First-principles data

r2SCAN+rVV10 gives a (010)-oriented SnCdCu2Te3S surface (Cm) a surface energy of 0.58 J/m2.
DFT (r2SCAN) predicts that a (001)-oriented Hf2Y3N4 surface (C2/m) has a surface energy of 1.94 J/m2.